crystal & symmetry & method & remark & energy of mixing from SnO2 and TiO2 in the Pa-3 structure [meV/atom] \\
\hline
TiSnO4 & P21/c & rigid-ion Morse (force field) & doubtful: the cell and its end members may not have kept one structure & -17.43 \\